| Crystal | Symmetry | Case | Functional | Ionization energy [eV] |
|---|---|---|---|---|
| cubic HfSeTe(001) surface | F$\bar{4}$3m, No. 216 | t$_{film}$ = 10.9 Å | r2SCAN | 5.33 |